{"formula": "monoclinic GaCdCuS3", "sg": "Cc", "case": "ordered P1 structure with 71% unlike-atom pairs", "xc": "SevenNet-0 (machine-learned potential)", "modulus of rigidity (Hill average) [GPa]": 21.66, "Hill-averaged Young's modulus [GPa]": 58.16, "maximum zone-centre vibrational frequency of the computational cell [cm⁻¹]": 333.8, "relative energy E_rel (reference: Cm ordering) [meV per atom]": 1.327, "Poisson's ratio νH in the Hill approximation": 0.343, "vL (polycrystal) [km s⁻¹]": 4.516}
{"formula": "TiMo5", "sg": "Cmmm", "xc": "SevenNet-l3i5 (machine-learned potential)", "modulus of rigidity (Hill average) [GPa]": 36.97, "Hill-averaged Young's modulus [GPa]": 105.2, "Poisson's ratio νH in the Hill approximation": 0.422, "vL (polycrystal) [km s⁻¹]": 5.464, "polycrystalline transverse sound velocity [km s⁻¹]": 2.003, "Debye temperature ΘD from the average sound velocity [K]": 269.6}
{"formula": "monoclinic NiNa2O3", "sg": "C2/m", "xc": "DFT (PBEsol)", "modulus of rigidity (Hill average) [GPa]": 64.47, "Hill-averaged Young's modulus [GPa]": 161.7, "Poisson's ratio νH in the Hill approximation": 0.254, "vL (polycrystal) [km s⁻¹]": 6.829, "polycrystalline transverse sound velocity [km s⁻¹]": 3.921}
{"formula": "monoclinic Au7Al", "sg": "P2/m", "xc": "EAM (force field)", "modulus of rigidity (Hill average) [GPa]": 26.34, "Hill-averaged Young's modulus [GPa]": 74.63, "Poisson's ratio νH in the Hill approximation": 0.416, "vL (polycrystal) [km s⁻¹]": 3.274, "polycrystalline transverse sound velocity [km s⁻¹]": 1.238, "Debye temperature ΘD from the average sound velocity [K]": 162.7}
{"formula": "rhombohedral Ga3Al5Rh8", "sg": "R3", "xc": "PET-OMAD-S+D3(BJ) (machine-learned potential)", "modulus of rigidity (Hill average) [GPa]": 68.37, "Hill-averaged Young's modulus [GPa]": 183.9, "energy measured from that of the P1 ordering with an unlike-pair fraction of 58% [meV per atom]": -0.882, "Poisson's ratio νH in the Hill approximation": 0.345, "vL (polycrystal) [km s⁻¹]": 5.619, "polycrystalline transverse sound velocity [km s⁻¹]": 2.732}
{"formula": "monoclinic SnGe4S2Te3", "sg": "Cm", "xc": "SevenNet-l3i5 (machine-learned potential)", "modulus of rigidity (Hill average) [GPa]": 12.47, "Hill-averaged Young's modulus [GPa]": 32.74, "Poisson's ratio νH in the Hill approximation": 0.313, "vL (polycrystal) [km s⁻¹]": 2.930, "polycrystalline transverse sound velocity [km s⁻¹]": 1.528, "Debye temperature ΘD from the average sound velocity [K]": 170.5}
{"formula": "rhombohedral AlCr2YO6", "sg": "R3", "xc": "r2SCAN meta-GGA", "modulus of rigidity (Hill average) [GPa]": 99.25, "Hill-averaged Young's modulus [GPa]": 256.6, "elastic stiffness c11 [GPa]": 357.5, "elastic stiffness c12 [GPa]": 171.2, "elastic stiffness c13 [GPa]": 134.0, "elastic stiffness c33 [GPa]": 286.0}
{"formula": "orthorhombic PdPtFeMn", "sg": "Imm2", "case": "same cell size and shape as MnFePtNi", "xc": "MACE-MPA-0 (machine-learned potential)", "modulus of rigidity (Hill average) [GPa]": 107.6, "Hill-averaged Young's modulus [GPa]": 284.7, "Poisson's ratio νH in the Hill approximation": 0.323, "vL (polycrystal) [km s⁻¹]": 5.596, "polycrystalline transverse sound velocity [km s⁻¹]": 2.862, "Debye temperature ΘD from the average sound velocity [K]": 405.6}
{"formula": "Ti4FePd3", "sg": "P4/mmm", "xc": "EAM (force field)", "modulus of rigidity (Hill average) [GPa]": 34.80, "Hill-averaged Young's modulus [GPa]": 95.45, "elastic stiffness c11 [GPa]": 181.4, "elastic stiffness c12 [GPa]": 76.31, "elastic stiffness c13 [GPa]": 116.3, "elastic stiffness c33 [GPa]": 133.6}
{"formula": "rhombohedral WTa3S6", "sg": "R3", "xc": "PET-OMat-S (machine-learned potential)", "modulus of rigidity (Hill average) [GPa]": 42.05, "Hill-averaged Young's modulus [GPa]": 113.8, "elastic stiffness c11 [GPa]": 146.3, "elastic stiffness c12 [GPa]": 102.9, "elastic stiffness c13 [GPa]": 126.2, "elastic stiffness c33 [GPa]": 194.7}
{"formula": "tetragonal LuKTe4", "sg": "P4/nbm", "xc": "DFT (PBEsol)", "modulus of rigidity (Hill average) [GPa]": 17.39, "Hill-averaged Young's modulus [GPa]": 43.84, "elastic stiffness c11 [GPa]": 69.84, "elastic stiffness c12 [GPa]": 42.13, "elastic stiffness c13 [GPa]": 10.92, "elastic stiffness c33 [GPa]": 36.48}
{"formula": "Ti5In4Al", "sg": "P4/mmm", "xc": "MACE-MPA-0 (machine-learned potential)", "modulus of rigidity (Hill average) [GPa]": 55.67, "Hill-averaged Young's modulus [GPa]": 140.9, "elastic stiffness c11 [GPa]": 175.7, "elastic stiffness c12 [GPa]": 44.67, "elastic stiffness c13 [GPa]": 80.18, "elastic stiffness c33 [GPa]": 141.1}
{"formula": "tetragonal PtCo", "sg": "P4/nmm", "measured": "PtCo (phase not stated): Young's modulus = 196.13 GPa (tempered after quenching, partly ordered)", "xc": "MACE-MPA-0 (machine-learned potential)", "modulus of rigidity (Hill average) [GPa]": 102.8, "Hill-averaged Young's modulus [GPa]": 271.7, "elastic stiffness c11 [GPa]": 430.5, "elastic stiffness c12 [GPa]": 127.1, "elastic stiffness c13 [GPa]": 203.3, "elastic stiffness c33 [GPa]": 356.9}
{"formula": "rhombohedral TiAl2MnO6", "sg": "R3", "xc": "MACE-MPA-0 (machine-learned potential)", "remark": "not the ground state", "modulus of rigidity (Hill average) [GPa]": 86.29, "Hill-averaged Young's modulus [GPa]": 225.1, "elastic stiffness c11 [GPa]": 360.0, "elastic stiffness c12 [GPa]": 173.8, "elastic stiffness c13 [GPa]": 102.3, "elastic stiffness c33 [GPa]": 279.9}
{"formula": "orthorhombic MnReV6", "sg": "Cmmm", "xc": "PET-OMat-S (machine-learned potential)", "modulus of rigidity (Hill average) [GPa]": 65.52, "Hill-averaged Young's modulus [GPa]": 178.0, "Poisson's ratio νH in the Hill approximation": 0.358, "vL (polycrystal) [km s⁻¹]": 5.867, "polycrystalline transverse sound velocity [km s⁻¹]": 2.759, "Debye temperature ΘD from the average sound velocity [K]": 391.4}
{"formula": "orthorhombic ZnHg3Se3Te", "sg": "Pmm2", "xc": "Stillinger-Weber (force field)", "modulus of rigidity (Hill average) [GPa]": 19.56, "Hill-averaged Young's modulus [GPa]": 52.24, "Poisson's ratio νH in the Hill approximation": 0.336, "vL (polycrystal) [km s⁻¹]": 3.220, "polycrystalline transverse sound velocity [km s⁻¹]": 1.602, "Debye temperature ΘD from the average sound velocity [K]": 176.0}